Bi$_2$Sb$_2$Te$_3$ in No. 166 / r²SCAN+rVV10 / ρ$_{calc}$: 7.42 g/cm³ / E$_{compound}$ − E$_{competing}$ phases: 95 meV/atom / cohesive energy of the solid: 2.70 eV/atom / density of states at the Fermi energy: 0.04 per eV per atom